Computed values

Crystal & Symmetry & System & Theory & Remark & Result \\
\hline
K2Ca(SO4)2·H2O & P21/m & (011) surface, ending in H (out of H2O) over O, OH (out of H2O) and O, from the bulk band edges & DFT (r2SCAN) & - & ionization potential 6.45 eV \\
tetragonal U₄Al₇Si₅ & I4/mmm & (001)-oriented surface, terminated by 4 Al, with 4 Al beneath & DFT (r2SCAN) & - & work function Φ 3.98 eV \\
orthorhombic Mg₂ZnSe₂S & Cmc2₁ & missing Mg atom, at the allowed chemical potentials that minimize its formation energy & r²SCAN with HSE06 band edges & - & energy of formation for net charge -2 with the electron chemical potential at the VBM 5.27 eV \\
tetragonal ZnIn₂SnAs₄ & I4̄2m & (101)-oriented surface, terminated by a half layer of Zn, with As beneath, from the bulk band edges & r²SCAN+rVV10 & - & ionization potential 5.00 eV \\
rhombohedral RbDyS₂ & R3̄m & Mg on the Dy site, at the allowed chemical potentials that minimize its formation energy & r²SCAN+rVV10 with HSE06 band edges & - & energy of formation for net charge +1 with the electron chemical potential at the VBM 1.03 eV; energy of formation for net charge 0 with the electron chemical potential at the VBM 1.32 eV; energy of formation for net charge -1 with the electron chemical potential at the VBM 1.94 eV \\
corundum (Al₂O₃) & - & Ge on the Al site paired with Si on the Al site & DFT (r2SCAN) & - & (2+/0) charge transition level above the VBM 4.31 eV; (0/2-) charge transition level above the VBM 5.89 eV \\
orthorhombic Mg₂CdSeS₂ & Cmc2₁ & (110)-oriented surface, MgS-terminated, with CdSe beneath & r²SCAN+rVV10 & - & displacement of surface sulfur atoms away from the middle of the slab 0.08 Å; displacement of surface magnesium atoms away from the middle of the slab -0.41 Å \\
β-Ga₂O₃ & - & C on the O site paired with Hf on the Ga site & DFT (r2SCAN) & C_O–Hf_Ga(+5) may not be converged; the host may rearrange around C_O–Hf_Ga(+3); the host may rearrange around C_O–Hf_Ga(+5) & (5+/3+) charge transition level above the VBM 0.90 eV \\